## 2×1-reconstructed Si(100) slab with both atoms of every dimer singly H-terminated, V atom (in C6H14O3V; bonded to 3 O, and to Si of the surface) of the adsorbed product of the step Si-H* + VO(OiPr)3 → Si-VO(OiPr)2* + iPrOH, 0.85 nm⁻² coverage
HSE06 ΔSCF on r²SCAN+rVV10 geometries results
remark: not checked against measurements; the product may have lower forms; less sure, as electrons probably drifted into a level that the hole pulls down; less sure for a transition metal in a compound
core-level V 2p3/2 binding-energy shift (relative to V bonded to 4 O in gaseous VO(OiPr)3): -2.40 eV

## hexagonal Ge (germanium) (P6₃/mmc), hexagonal-diamond structure, in tension along [10-10], other stresses relaxed
r²SCAN results
Cauchy stress at 15% tensile strain: 13.6 GPa
Cauchy stress at 17.5% tensile strain: 14.4 GPa
Cauchy stress at 20% tensile strain: 14.6 GPa
Cauchy stress at 22.5% tensile strain: 14.6 GPa
Cauchy stress at 25% tensile strain: 14.2 GPa

## short-circuited Re(0001)/Pca2_1-ZrO₂(001)/Re(0001) heterostructure, 8 cation monolayers, misfit taken up by straining the hcp Re, atomically abrupt interfaces, no domain walls, polarization referred to the cubic fluorite structure
PBEsol with a finer k-mesh on r²SCAN+rVV10 geometries results
remark: the same calculation in r2SCAN+rVV10 missed its lab check; the electrode is strained by up to 6.0%; includes any change in the interface's bonding
n-type SBH difference between polarization states (away from minus toward the electrode): -0.83 eV

## parallel bilayer of CdI₂-type ZnBr₂ on ZrSe₂ in AbC AbC stacking, registry given bottom first, anions in caps, strained to a shared lattice constant a
r²SCAN+rVV10 results
remark: not checked against measurements
interlayer spacing d (between the facing atomic planes): 3.187 Å
Δφ (electrostatic potential in vacuum, above minus below): 102.6 mV
layer-breathing phonon frequency with the layers treated as rigid: 29.8 cm⁻¹
electron transfer from the bottom layer to the top layer: -2.46 ×10¹² cm⁻²

## 4H-silicon carbide, complex formed by a phosphorus-on-carbon substitution and a boron-on-carbon substitution, 4H polytype, charge +1, spin 1/2, on the quasi-cubic site of C and the quasi-cubic site of C, about C1 symmetry, nucleus: C with 4 Si at 1.85 to 1.90 Å, 3.1 Å from the atom with the most spin
PBEsol on HSE06 geometries results
isotropic HFCC for ¹³C: 3.59 MHz
¹³C anisotropic hyperfine parameter b (A∥ = a + 2b): 4.11 MHz
Voronoi spin population of the atom: 0.036 electrons

## monoclinic hafnia, complex formed by interstitial copper and an indium-on-hafnium substitution, charge +1, spin 1/2, about C1 symmetry, nucleus: Cu with 4 O at 1.90 to 1.93 Å, 1 In at 2.51 Å and 1 Hf at 2.58 Å, part of the defect and with the most spin
r²SCAN on HSE06 geometries results
remark: not checked against measurements
e²Qq/h for ⁶³Cu: 9.93 MHz

## gas-phase ligand exchange PtH(CH3)2Cp + AlH3 → PtH2(CH3)Cp + AlH2(CH3)
transition-state theory with Eckart tunneling on ωB97M-V//ωB97X-D3(BJ) results
remark: not checked against measurements
log10 P_rxn (per collision, T = 100 °C, high-pressure limit): -10.0
log10 P_rxn (per collision, T = 200 °C, high-pressure limit): -8.9
log10 P_rxn (per collision, T = 300 °C, high-pressure limit): -8.2
log10 P_rxn (per collision, T = 400 °C, high-pressure limit): -7.6

## interstitial O near the interface of SiO2 on Si(001) under 1.5% biaxial compression, 0.1 Å into the Si from interface 1, bonded to 2 Si at charge 0, bonded to 2 Si at charge -2
HSE results
remark: one site in one model; a metastable level; its rebonding leaves an atom further out short of a bond; this method missed its lab check
defect level for the vertical transition from charge -1 to -2, measured from the silicon valence band edge: 1.13 eV
reorganization energy in the final charge state, q = -1 → -2: 0.20 eV
ΔQ (-1/-2): 2.7 amu^½ Å

## alpha-quartz silicon dioxide, complex formed by interstitial sodium and a carbon-on-silicon substitution, global-minimum configuration found for each charge state
HSE results
remark: the pair may not be bound; the supercell may bias an open shell's anisotropy; not checked against measurements
lowest eigenvalue of the elastic dipole tensor in charge state +2, with the Fermi level at the VBM (positive for lattice expansion): -7.3 eV
middle eigenvalue of the elastic dipole tensor, charge state +2, E_F at the valence band maximum (positive for lattice expansion): -3.8 eV
largest elastic dipole eigenvalue at charge +2, Fermi energy at the valence-band maximum (positive if the lattice expands): 8.4 eV

## gas-phase ion-pair formation e⁻ + CoCp(chd) → Co(chd)⁺ + Cp⁻ + e⁻, chd: 1,3-cyclohexadiene
r²SCAN-D4//ωB97X-D3(BJ) results
remark: not checked against measurements
0 K thermochemical limit for the reaction: 8.85 eV

## deprotonation of [Ni(C₃H₄N₂)₂(H₂O)₄]²⁺ in water to give [Ni(C₃H₄N₂)₂(OH)(H₂O)₃]⁺ and H⁺, ligand, in any protonation state: imidazole
LC-ωPBE-D3(BJ)/SMD//B3LYP-D4 with no outer waters and a literature proton hydration energy results
remark: the same calculation in ωB97M-V/SMD missed its lab check; the method's mean absolute error on like measurements is 4.1 log units
ionisation constant pKa at 25 °C: 14.3

## hexagonal SiC (4H, P6₃mc) containing 7.6×10²⁰ S atoms/cm³ in place of 1.56% of the C atoms, neutral dopants in a periodic supercell, hexagonal site with 4 Si neighbours, lattice fixed at the undoped host's r2SCAN values, site symmetry m, without spin-orbit coupling
LAK on r²SCAN geometries results
remark: not checked against measurements
calculated band gap E_g of the undoped host: 3.008 eV

## non-crystalline In–Ga–Zn oxide with [In]:[Ga]:[Zn] = 1:1:2, Ga atom (neighbours O at 1.81, 1.82 and 1.86 Å; nearest metal Ga at 2.85 Å; 1.98 Å from the defect) with the most spin in its sphere at an O vacancy with one H 3.4 Å away (charge 0; as H on metal; the missing O was bonded to 2 Ga and 1 Zn; the metals nearest to the vacant site are Ga at 1.3 Å, Ga at 2.0 Å, Zn at 2.6 Å, Zn at 3.1 Å and Zn at 3.4 Å)
r²SCAN results
remark: not checked against measurements; a learned potential made the glass; this method's Ga and In couplings were 30 to 70% too small in two measured radicals; the isotropic part lacks core polarization; this form is never the stable one in HSE06
Ga-69 isotropic HFCC: 1064 MHz
principal value of A(⁶⁹Ga) with the smallest magnitude: 998 MHz
⁶⁹Ga hyperfine principal value (intermediate in magnitude): 1001 MHz
largest-magnitude ⁶⁹Ga A-tensor principal component: 1193 MHz

## shorted metal-ferroelectric-metal structure of Pca2_1 Hf₀.₅Zr₀.₅O₂(001) with N-terminated TiN(111) as top and bottom electrodes, t = 8 cation layers, ordered alloy, B1 TiN strain-matched to the film, abrupt monodomain model, P = 0 for cubic fluorite, 1/2 excess O per outermost cation at the top interface, P pointing from top to bottom
TASK on r²SCAN+rVV10 geometries results
remark: not checked against measurements; an electrode reconstructed; an electrode reconstructed in the reference capacitor
ΔΦ_Bn (top interface, vs. stoichiometric interface): 0.47 eV

## orthorhombic IrSi (iridium monosilicide) (Pnma), zirconium diffusion via vacancies, replacing iridium, paired with an iridium vacancy, b the shortest and c the longest axis
r²SCAN results
remark: not checked against measurements; may not be converged with the cell's size
solute–vacancy binding energy (positive = attractive): 0.38 eV

## α-Ga₂O₃ (R-3c) doped with F on 2.08% of the O sites (1.3×10²¹ cm⁻³), neutral dopants in a periodic supercell, undoped r2SCAN lattice parameters, without SOC
TASK on r²SCAN geometries results
remark: the same calculation in HSE06 missed its lab check
Fermi level relative to the valence band maximum: 5.704 eV
optical effective mass of electrons m*_opt: 0.448 m_0
unscreened Drude plasma energy: 2.00 eV

## bare (0001) surface of β-Si₃N₄, etch step SF6(g) → F (on 1 Si) + SF5 (on 1 N and 1 Si) (SF6 breaking its S-F bond), 1.50 nm² surface cell
r²SCAN+rVV10 results
remark: the surface is metastable, as it has a lower form
calculated thin-slab energy gap before the reaction step, taking surface states into account: 2.87 eV
calculated band gap E_g of the thin slab after reaction (surface states included, any gas-phase product removed): 1.02 eV

## the gas-phase protolysis SiH2Cl2 + CH3CH2OH → SiHCl2OCH2CH3 + H2
transition-state theory with Eckart tunneling on ωB97M-V//ωB97X-D3(BJ) results
remark: this method missed its lab check on rates
log10(k_∞/cm³ molecule⁻¹ s⁻¹) at 100 °C: -29.2
log10(k_∞/cm³ molecule⁻¹ s⁻¹) at 200 °C: -26.3
log10(k_∞/cm³ molecule⁻¹ s⁻¹) at 300 °C: -24.4
log10(k_∞/cm³ molecule⁻¹ s⁻¹) at 400 °C: -22.9

## reaction 1/2 [RuCl2(CO)3]2(g) + 3 [Al(CH3)2Cl]2(g) → RuAl2(s) + 4 Al(CH3)Cl2(g) + 3 CO(g) + 8 CH3(g)
RPBE//rev-vdW-DF2 results
remark: this method missed its lab check, putting depositions too far uphill
ΔE_rxn (electronic): 15.17 eV
Δ_rG at 200 °C, p_i = 1 bar for every gas: 5.89 eV
Δ_rG at 300 °C, p_i = 1 bar for every gas: 4.20 eV
Δ_rG at 400 °C, p_i = 1 bar for every gas: 2.52 eV

## cubic ZrC (zirconium monocarbide) (Fm-3m), (210) slab, slab thickness 15.8 Å, 1×1 surface unit cell, geometry optimized, interplanar distance at the cut 1.05 Å, mixed Zr/C termination on both faces, C at depth 0.99 Å from the uppermost atom
r²SCAN results
outward relaxation relative to the bulk-terminated position: -0.05 Å
in-plane shift Δr_∥ from the bulk lattice site: 0.10 Å
Bader charge: -1.87 e
closest C-Zr contact: 2.108 Å

## Si vacancy with added H near the interface of nitrided SiO2 on 4H-SiC(11-20), distance 2.2 Å from interface 1 into 4H-SiC
HSE results
remark: one site in one model; a broken-symmetry spin state
net spin polarization N↑ − N↓ in charge state 0: 1 Bohr magnetons
shortest bond length of the H atom, to N, charge state 0: 1.011 Å
IAO-based partial atomic charge on H at total charge 0: 0.31 e
Hirshfeld spin moment of the C atom carrying the most spin, charge state 0: 0.57 Bohr magnetons

## indium zinc oxide (amorphous, 2 In per 1 Zn), O atom (bonded to 3 In and 1 Zn; 2.82 Å from the defect) at interstitial H (charge -1; as H on metal; nearest metals In at 1.8 Å, In at 1.8 Å, In at 3.2 Å, In at 3.5 Å and In at 3.6 Å)
r²SCAN results
remark: not checked against measurements; a learned potential made the glass; usually not the lowest form at this charge; includes a lasting rearrangement of the glass; without the cell's charged background, about 0.2 eV higher per unit of positive charge; with the core hole its sign may differ
O 1s XPS binding energy shift (initial-state approximation) referenced to the mean of all O sites in the defect-free film: -0.11 eV
initial-state oxygen 1s core-electron binding energy minus that of the same atom without the defect: 0.00 eV

## wurtzite aluminum nitride, complex formed by a zirconium-on-aluminum substitution and a hafnium-on-aluminum substitution, charge 0, spin 1, about Cs symmetry, nucleus: Al with 4 N at 1.86 to 1.90 Å, 3.2 Å from the atom with the most spin, mean of 2 alike
r²SCAN on HSE06 geometries results
remark: the ground state is unsure; the isotropic part lacks core polarization
²⁷Al isotropic hyperfine coupling constant: 3.27 MHz
axial part b of the aluminum-27 hyperfine interaction (A∥ = A_iso + 2b): 0.41 MHz

## non-crystalline In–Ga–Zn oxide with [In]:[Ga]:[Zn] = 2:1:1, O atom (bonded to 3 Ga; 2.57 Å from the defect) at an O vacancy (charge +2; the missing O was bonded to 1 In, 2 Ga and 1 Zn; nearest metals Ga at 2.1 Å, Ga at 2.3 Å, In at 2.7 Å, Ga at 3.0 Å and Zn at 3.0 Å)
r²SCAN results
remark: such values missed their lab check; a learned potential made the glass; includes a lasting rearrangement of the glass
electric quadrupole coupling constant C_Q of the O-17 nucleus: 5.62 MHz
η (EFG): 0.38

## tetragonal ZrSiO₄ (zirconium orthosilicate) (I4₁/amd), complex formed by a silicon vacancy defect and a phosphorus-on-silicon substitution, charge -3, atom: O with 1 P at 1.55 Å and 2 Zr at 2.20 to 2.39 Å, 1.5 Å from the defect
r²SCAN results
net Bader charge on O in the ground state: -1.49 e
O Bader charge variation ΔQ with respect to the perfect lattice: -0.01 e

## adsorbate-free (-111) face of monoclinic-phase ZrO₂, band of the symmetric Hf-O stretch of O bonded to Hf and two Zr (mixed with the skeletal bend at Zr bonded to seven O; one mode per cell) at the reacting site after the step HfCl3* → HfCl2* + Cl* (earlier: HfCl4 dissociates at its bond to Cl), cell area 1.3 nm²
GGA-PBEsol results
remark: not checked against measurements; the product may have lower forms
IR band intensity per simulation cell (electric field along the surface normal): 89 km/mol

## bare hexagonal La2O3(0001), ordered monolayer of the amine C6H7N (R-NH2 → RNH2*, R = phenyl)
BEEF-vdW on rev-vdW-DF2 geometries results
remark: not checked against measurements; a small difference, which magnifies errors
reaction energy per additional molecule as coverage goes from 2.99 to 3.74 nm⁻² (negative if favourable): -0.6 eV
reaction energy per additional molecule as coverage goes from 3.74 to 4.99 nm⁻² (negative if favourable): 0.4 eV

## a free-standing (111) film of 6 cation layers cut from polar orthorhombic (Pca21) Hf0.5Zr0.5O2, polar axis c, Hf and Zr in alternate planes, with 1 × (OH⁻ added on the positive face and H⁺ added on the negative face), doped with 1 Ti for Hf per 45 Å² cell, dopants in the middle layers
r²SCAN+rVV10 results
remark: not checked against measurements; sensitive to the arrangement of H; the k-mesh can miss a band edge
ionization potential E_vac − E_VBM at the positively polarized surface: 6.58 eV
ionisation potential at the negatively polarised face: 6.00 eV
χ (P⁺ surface): 3.58 eV
electron affinity χ of the negatively poled surface: 3.00 eV
calculated energy band gap (counting any surface states): 3.00 eV

## clean Rh(111), band of the antisymmetric Hf-Cl stretch of Cl bonded to Hf and Rh (one mode per cell) at the reacting site after the step HfCl4 → HfCl3* + Cl*, cell area 1.0 nm²
GGA-PBEsol results
remark: not checked against measurements; the product may have lower forms
IR band intensity per simulation cell (electric field along the surface normal): 0.6 km/mol

## cubic ordered Mg₀.₁₂₅Zn₀.₈₇₅Se (F-43m), aluminum-on-zinc substitution, ordered alloy, 24g site, CN = 4 (Se), mean bond 2.46 Å
DD-RSH-CAM results
minimum Al–Se interatomic distance in charge state +1: 2.38 Å
distance of the Al atom from the lattice site, charge +1: 0.01 Å

## single Co atom adsorbed at the B step edge (triangular microfacet) of Ag(111)
transition-state theory on r²SCAN+rVV10 results
remark: this method missed its lab check on barriers
hop-over (roll-over) step-descent rate per path at 25 °C: 12000 s⁻¹
hop-over (roll-over) step-descent rate per path at 100 °C: 560000 s⁻¹
hop-over (roll-over) step-descent rate per path at 250 °C: 4.5e+07 s⁻¹
hop-over (roll-over) step-descent rate per path at 400 °C: 5.2e+08 s⁻¹

## indium gallium oxide (amorphous, 1 In per 1 Ga), Ga atom (bonded to 4 O; 2.39 Å from the defect) at an O vacancy with one H 3.7 Å away (charge -1; as H on metal; the missing O was bonded to 1 In and 2 Ga; the metals nearest to the vacant site are In at 1.5 Å, In at 2.0 Å, In at 2.4 Å, In at 3.3 Å and Ga at 3.3 Å)
HSE06 on r²SCAN geometries results
remark: such values missed their lab check; a learned potential made the glass; it may ionize in a larger cell; metals trap two of the electrons, and in HSE06 such forms are almost never as stable as charge +1
quadrupole interaction constant C_Q of the ⁷¹Ga nucleus: -11.9 MHz